## aqueous-phase Si-N cleavage by HF + HCl in SiF₃-N(SiH₃)₂ (SiN cluster model), 3 further explicit waters, etchant at 1 mol/L, its parts already together, associative path
ωB97M-V/SMD//B3LYP-D4 results
remark: this method missed its lab check
reactant complex (RC) electronic energy relative to infinitely separated reactants: -30.7 kJ/mol
electronic energy of the Si–F bond-forming first transition state with respect to the separated reactants: -30.0 kJ/mol
electronic energy of intermediate 1 (adduct) referenced to the infinitely separated reactants: -58.2 kJ/mol
relative electronic energy of TS2 (H transfer, separated reactants as zero): -38.8 kJ/mol
electronic energy of the second intermediate (adduct) relative to the isolated reactants: -79.2 kJ/mol
electronic energy of the third transition state relative to the separated reactants (Si-O forms and H transfer): -70.7 kJ/mol

## the aqueous cleavage of the Si-Si bond of Si(OH)-Si across the dimer of a nine-atom cage cut from Si(100) and capped with H (a cluster model of silicon) by F⁻, 3 further explicit waters, etchant at 1 mol/L, associative path
ωB97M-V/SMD//B3LYP-D4 results
remark: this method missed its lab check
reactant complex (RC) electronic energy relative to infinitely separated reactants: -52.4 kJ/mol
electronic energy of the Si–F bond-forming first transition state with respect to the separated reactants: 8.7 kJ/mol
electronic energy of intermediate 1 (adduct) referenced to the infinitely separated reactants: -46.6 kJ/mol
E_el(TS2, Si–Si breaking) − E_el(separated reactants): -32.7 kJ/mol
electronic energy of IM2 (bond cleaved, new group attached to the centre) with respect to the isolated reactants: -52.4 kJ/mol
electronic energy of the third transition state (hydrogen transfer) with respect to the separated reactants: -15.9 kJ/mol

## aqueous cleavage of the Si-O bond of Si(OCH3)2(CH2OC(O)(CH2CH2CH3))-OCH3 by acid hydrolysis with H3O⁺, 3 further explicit waters, etchant at 1 mol/L, associative path
ωB97M-V/SMD//B3LYP-D4 results
remark: this method missed its lab check; probably too high, as the hydronium must stay beside the bond
reactant complex (RC) electronic energy relative to infinitely separated reactants: -54.5 kJ/mol
electronic energy of the first saddle point (Si–O bond making with H transfer) relative to the separated-reactant asymptote: -10.1 kJ/mol
electronic energy of intermediate 1 (adduct) referenced to the infinitely separated reactants: -24.9 kJ/mol
electronic energy of the second intermediate (adduct) relative to the isolated reactants: -24.5 kJ/mol
relative electronic energy of transition state 2 (Si-O scission and H transfer, separated reactants as zero): -12.1 kJ/mol
electronic energy of the exit-channel complex relative to the separated-reactant asymptote: -49.0 kJ/mol

## B–F cleavage of [B(OH)F₂-F]⁻(aq) by OH⁻(aq), 3 further explicit waters, etchant at 1 mol/L, dissociative path
ωB97M-V/SMD//B3LYP-D4 results
remark: this method missed its lab check; continuum solvation is poor at so high a charge
reactant complex (RC) electronic energy relative to infinitely separated reactants: -31.1 kJ/mol
electronic energy of the first transition state relative to the separated reactants (B-F breaks): 17.1 kJ/mol
electronic energy of the intermediate relative to the separated reactants (with the bond broken and nothing in its place): 0.4 kJ/mol
TS2 electronic energy referenced to the free reactants (B-O bond-forming step): 14.9 kJ/mol
electronic energy of the exit-channel complex relative to the separated-reactant asymptote: -74.4 kJ/mol